{"formula": "Ag_Si in IrSi(011) (Si-terminated, top-plane site)", "case": "indexed with b < a < c", "xc": "BEEF-vdW on rescaled rev-vdW-DF2 geometries", "remark": "the same calculation in rev-vdW-DF2 missed its lab check on pure metals", "substitution energy (Ag taken from solid Ag, Si returned to solid Si) [eV]": 1.67}
{"formula": "hexagonal La2O3(0001) hydroxylated to 10.0 OH/nm²", "case": "reaction O-H* + Ta(NtBu)(NEt2)3 → O-Ta(NtBu)(NEt2)2* + HNEt2 (first ligand exchange), slab model with a 1.20 nm² lateral cell", "xc": "HSE06-D3(BJ)//r2SCAN+rVV10", "remark": "r2SCAN+rVV10 missed its lab check on barriers; crowded by its periodic images", "activation barrier (from the adsorbed state) [eV]": 0.36, "transition-state energy (relative to the separated reactants) [eV]": -1.54, "reverse barrier (from the adsorbed products) [eV]": 0.16}
{"formula": "dissociative electron capture by gaseous HfF(OH)3 to give Hf(OH)3⁻ and atomic fluorine", "xc": "B2GP-PLYP-D3(BJ)//ωB97X-D3(BJ)", "remark": "not checked against measurements", "thermochemical threshold energy at 0 K [eV]": 6.46}
{"formula": "alpha-gallium(III) nitride", "case": "sodium-on-gallium substitution, total spin moment of 3 μB in the +1 charge state and 2 μB in the 0 charge state", "xc": "DFT-HSE06", "remark": "the spin is unsure; such barriers missed their lab check, and real ones can be far lower", "Marcus capture barrier (hole capture at charge 0) [eV]": 0.00}
{"formula": "wurtzite indium(III) nitride", "sg": "P63mc", "case": "phosphorus-on-indium substitution, charge state +2, free-carrier scattering neglected, directionally averaged", "xc": "PBEsol (partly with r2SCAN force constants) + T-matrix and Boltzmann transport", "remark": "the same calculation in r2SCAN missed its lab check on dopants that give free carriers; the defect's scattering is probably a little low; the host's gap nearly or wholly closes in this functional", "threshold defect concentration (lowering the lattice thermal conductivity at 300 K by 10%) [cm⁻³]": 4.6e+18, "threshold defect concentration (lowering the lattice thermal conductivity at 300 K by 50%) [cm⁻³]": 8.9e+19}
{"formula": "substitutional N on the O site in amorphous In-Ga-O (In:Ga = 2:1)", "case": "oxygen position formerly bound to gallium (1.90 Å) and indium (2.03, 2.18 Å), electron chemical potential at the CBM, atomic references ½N2 and ½O2", "xc": "DFT-r2SCAN", "remark": "a learned potential made the glass; not checked against measurements, and a related check on crystals missed; a single hole may be bound too weakly; one site in one model", "formation energy (charge 0) [eV]": 4.66}
{"formula": "amorphous indium gallium zinc oxide with an atomic ratio of In:Ga:Zn = 1:3:2", "case": "O atom (bonded to 1 In and 2 Ga; 2.54 Å from the defect) at an O vacancy holding two H (charge 0; as two H on metals; the missing O was bonded to 2 In, 1 Ga and 1 Zn; nearest metals In at 1.6 Å, Ga at 1.8 Å, Zn at 2.7 Å, In at 3.3 Å and Ga at 3.8 Å)", "xc": "HSE06 on r2SCAN geometries", "remark": "such values missed their lab check; a learned potential made the glass; the structure isn't a minimum in HSE06; includes a lasting rearrangement of the glass", "quadrupole coupling C_Q of ¹⁷O [MHz]": -3.72}
{"formula": "aqueous Si(OSiH3)(OH)F-OSiH3 + HF reaction (Si–O cleavage, SiO2 cluster model)", "case": "plus 3 explicit H2O, etchant conc. 1 M, proceeding associatively", "xc": "PBE0-D3(BJ)/SMD//B3LYP-D4", "remark": "this method missed its lab check", "Gibbs energy barrier at 25 °C (largest rise from the reactants or any minimum reached first) [kJ/mol]": 48.7, "log10 of the Eyring rate per bond in s⁻¹ (25 °C, 1 mol/L of etchant)": 4.3}
{"formula": "substitutional Pd on the Ta site in amorphous TaN", "case": "mean of the per-site values", "xc": "DFT-r2SCAN", "remark": "a learned potential made the glass", "Bader charge of Pd [e]": -0.11, "Bader volume of Pd [Å³]": 16.6, "magnetic moment of Pd [μB]": 0.0, "distance from Pd to its nearest atom [Å]": 2.14}
{"formula": "SiO2 (amorphous, surface OH: 4.1 nm⁻²)", "case": "band of the umbrella of SiH3 bonded to O (one mode per cell) at the reacting site before the step O-H* + O-SiH3* → (O)2SiH2* + H2 (earlier: SiH3(NiPr2) binds at O-H and loses NiPr2 as HNiPr2), computational cell 1.5 nm² in area", "xc": "r2SCAN+rVV10", "remark": "such values missed their lab check in r2SCAN+rVV10; one small patch, and a learned potential made the glass", "harmonic wavenumber [cm-1]": 967}
{"formula": "S in place of Al at the Al3Sc(111) / TaN(0001) (WC-type, Ta-terminated) coincidence interface", "case": "Γ = 1/0.87 atoms/nm², 1:4 interface supercell, twisted by 0°, TaN lattice strained -1.6% and -1.6%", "xc": "DFT-PBEsol", "remark": "not checked against measurements; an idealized interface, with no sites tried inside the TaN", "segregation energy from a substitutional site in bulk Al3Sc (negative if bound) (most stable site) [eV]": -0.30}
{"formula": "3C-SiC", "sg": "F-43m", "case": "interstitial H, 3C polytype, charge 0, spin 1/2, about Cs symmetry, nucleus: C with 4 Si at 1.89 Å, 6.11 Å from the atom with the most spin, mean of 3 alike", "xc": "PBEsol on HSE06 geometries", "remark": "this charge is never the stable one; the cell is far too small for this state", "isotropic ¹³C hyperfine coupling a [MHz]": 14.1, "axial ¹³C hyperfine coupling b (A∥ = a + 2b) [MHz]": 0.02, "net spin on the atom (in its Voronoi cell) [electrons]": 0.002}
{"formula": "H_O in low-density a-InGaZnO4 (4.75 g/cm³)", "case": "5 sites averaged, local shell In2Ga1", "xc": "DFT-HSE06", "remark": "a learned potential made the glass; not checked against measurements; leaves out levels buried in the valence band; some of its traps are shallow in r2SCAN, and may ionise in a larger cell", "filled Kohn-Sham defect level relative to the conduction band minimum (charge -1) [eV]": -0.56}
{"formula": "fcc rhodium(111) / fcc aluminum(111)", "case": "bottom-to-top order, ≤2.6% strain, close-packed directions aligned", "xc": "DFT-r2SCAN", "remark": "an idealized interface", "net Bader charge per area of the lower Rh [e/nm²]": -18.3, "net Bader charge per area of the upper Al [e/nm²]": 18.3}
{"formula": "gaseous TiBr2", "xc": "ωB97M-V//PBE0-D3(BJ)", "energy of the broken-symmetry singlet relative to the triplet [kJ/mol]": 34.7}
{"formula": "gas-phase ion-pair formation e⁻ + RuCpCl(CO) → RuCp(CO)⁺ + Cl⁻ + e⁻", "xc": "PBE0-D3(BJ)//ωB97X-D3(BJ)", "remark": "not checked against measurements", "thermochemical threshold energy at 0 K [eV]": 7.01}
{"formula": "gas-phase reaction AlMe2Cl(NH2Me) → AlMe2Cl + MeNH2", "xc": "ωB97M(2)//PBE0-D3(BJ)", "remark": "this method missed its lab check", "bond dissociation enthalpy at 298 K [kJ/mol]": 128.1}
{"formula": "gas-phase dissociative electron attachment e⁻ + SnMe(NMe2)3 → SnMe(NMe2)2⁻ + NMe2", "xc": "ωB97M-V//ωB97X-D3(BJ)", "remark": "not checked against measurements", "thermochemical threshold energy at 0 K [eV]": 0.55}
{"formula": "zinc-blende gallium(III) arsenide", "case": "zinc in an interstitial position, +2 charge state, 1 × 10²⁰ defects per cm³, at 300 K within the relaxation time approximation, excluding scattering by free carriers", "xc": "r2SCAN + T-matrix and Boltzmann transport", "remark": "this method missed its lab check on dopants that give free carriers; the defect's scattering is probably a little low", "phonon frequency (below which 50% of the heat is carried) [THz]": 1.4, "phonon mean free path (below which 50% of the heat is carried) [nm]": 220}
{"formula": "Ir(EtCp)(chd) adsorbed on Ir(211) precovered with 7.7 O per nm²", "case": "1.82 nm² cell, chd: 1,3-cyclohexadiene", "xc": "rev-vdW-DF2", "remark": "this method missed its lab check on clean surfaces; it binds differently on the clean surface", "change in adsorption energy from the clean surface (positive if weaker) [eV]": 3.03}
{"formula": "amorphous HfO2 surface with 6.7 OH groups per nm² following the reaction MoCl5 → MoCl4* + Cl*", "case": "reaction MoCl4* + H2 → MoHCl3* + HCl, 1.19 nm² of surface per supercell", "xc": "ωB97M-V//r2SCAN+rVV10", "remark": "not checked against measurements; one patch of a glass that a learned potential made", "activation barrier (from the adsorbed state) [eV]": 1.33, "transition-state energy (relative to the separated reactants) [eV]": 1.27, "reaction energy (from the separated reactants to the adsorbed products) [eV]": 0.90, "reaction energy (from the separated reactants to the separated products) [eV]": 1.25, "reaction energy (from the separated reactants to the separated products, with the surface annealed) [eV]": 0.98, "desorption energy of the gaseous product [eV]": 0.35}
{"formula": "Al0.75Sc0.25N with 8.33% cation-site B doping in the layered-hexagonal (h-BN-type) phase, layers held planar", "case": "on a wurtzite-phase (0001) template at -3% epitaxial strain, single quasirandom Al32Sc12B4N48 supercell", "xc": "r2SCAN+rVV10", "effective coordination number of Al": 3.3, "mean bond length of Al [Å]": 1.805, "effective coordination number of B": 2.9, "mean bond length of B [Å]": 1.466, "effective coordination number of Sc": 3.9, "mean bond length of Sc [Å]": 2.016}
{"formula": "product complex of the gas-phase protolysis CoCp2 + N2H4 → Co(NH2NH)Cp + CpH", "case": "multiplicity = 2", "xc": "ωB97X-D3(BJ)", "entropy at 298 K and 1 bar relative to the separated reactants [J/(mol K)]": -127.3, "total Hirshfeld charge on the first reactant's atoms [e]": -0.06, "net spin population on the first reactant's atoms": 1.01}
{"formula": "GaAl7N8", "sg": "Cm", "case": "Hf on Al's site, an ordered alloy, on the 4b site with 4 N neighbours at a mean 1.89 Å", "xc": "DD-RSH-CAM", "remark": "spin-orbit coupling matters here, and is left out; less sure for a partly filled d or f shell; a lower state may be missing; this method missed its lab check", "transition level above valence band (+1/0) [eV]": 5.34, "transition level below conduction band (+1/0) [eV]": 0.65}
{"formula": "dissociative electron ionisation of isolated SiH(SiH3)2 (products: SiH3SiH, SiH3⁺, 2 e⁻)", "xc": "B2GP-PLYP-D3(BJ)//ωB97X-D3(BJ)", "remark": "not checked against measurements", "thermochemical threshold energy at 0 K [eV]": 10.64}
{"formula": "electron-induced ion-pair dissociation of gaseous Ir(CO)(PF3) into CO⁺ and Ir(PF3)⁻", "xc": "ωB97M-V//ωB97X-D3(BJ)", "remark": "not checked against measurements; unsure, as CCSD(T) disagrees; includes a large, rough spin-orbit shift; a ground state's spin is unsure", "thermochemical threshold energy at 0 K [eV]": 15.19}
{"formula": "dissociative electron capture by gaseous ZrF4(NH3) to form the ZrF4⁻ anion and neutral NH3", "xc": "PBE0-D3(BJ)//ωB97X-D3(BJ)", "remark": "not checked against measurements", "thermochemical threshold energy at 0 K [eV]": 0.37}
{"formula": "reaction Ni(tmeda)(CH3)Cl* → Ni(tmeda)Cl* + CH3* on Al/Ni-terminated NiAl(110)", "case": "tmeda: tetramethylethylenediamine", "xc": "harmonic transition-state theory on r2SCAN+rVV10//rev-vdW-DF2", "remark": "the same calculation in rev-vdW-DF2 missed its lab check on barriers; the saddle has no imaginary mode on a rigid slab", "log10 of the backward rate constant in s⁻¹ (300 °C, per site at unit coverages)": 5.7}
{"formula": "amorphous indium gallium zinc oxide with an atomic ratio of In:Ga:Zn = 2:1:1", "case": "In atom (neighbours O at 2.06, 2.09, 2.10, 2.22 and 2.35 Å; nearest metal Ga at 3.12 Å), pristine, quenched model 4", "xc": "LAK ΔSCF on r2SCAN geometries", "remark": "not checked against measurements; a learned potential made the glass", "core-level In 3d binding-energy shift (relative to its element's mean in the defect-free film) [eV]": 0.12}
{"formula": "amorphous indium gallium zinc oxide with an atomic ratio of In:Ga:Zn = 1:2:1", "case": "In atom (neighbours O at 2.09, 2.11, 2.18, 2.21 and 2.23 Å; nearest metal Ga at 2.88 Å; 2.44 Å from the defect) at an O vacancy (charge +1; the missing O was bonded to 3 In and 1 Ga; nearest metals In at 2.4 Å, In at 2.4 Å, In at 2.6 Å, Ga at 2.9 Å and Zn at 3.1 Å)", "xc": "HSE06 on r2SCAN geometries", "remark": "not checked against measurements; a learned potential made the glass; it may ionize in a larger cell; this method's Ga and In couplings were 30 to 70% too small in two measured radicals; the isotropic part lacks core polarization; this form is never the stable one in HSE06", "isotropic ¹¹⁵In hyperfine coupling [MHz]": 584, "principal ¹¹⁵In hyperfine value (smallest in size) [MHz]": 575, "principal ¹¹⁵In hyperfine value (middle in size) [MHz]": 577, "principal ¹¹⁵In hyperfine value (largest in size) [MHz]": 601}
{"formula": "AlCl3/m-WO3(001) (clean surface)", "case": "adsorbed as the whole molecule, 0.92 per square nanometre", "xc": "rev-vdW-DF2//r2SCAN+rVV10", "remark": "not checked against measurements", "adsorption energy (against half a free Al2Cl6 molecule) [eV]": -1.13}
{"formula": "amorphous indium gallium zinc oxide with an atomic ratio of In:Ga:Zn = 3:1:1", "case": "O atom (neighbours Ga at 1.87 Å (which has 5 O), In at 2.13 Å (5 O), In at 2.16 Å (6 O), In at 2.51 Å (6 O)), defect-free, melt-quenched sample 2, broadened by 1 eV, energy scale aligned to the experimental peak of ZnO", "xc": "r2SCAN with half a core hole", "remark": "not checked against measurements; a learned potential made the glass", "peak cross-section of the O K-edge absorption (1st of 4 peaks) [Mb]": 1.08, "peak cross-section of the O K-edge absorption (2nd of 4 peaks) [Mb]": 0.99, "peak cross-section of the O K-edge absorption (3rd of 4 peaks) [Mb]": 0.95, "peak cross-section of the O K-edge absorption (4th of 4 peaks) [Mb]": 0.42}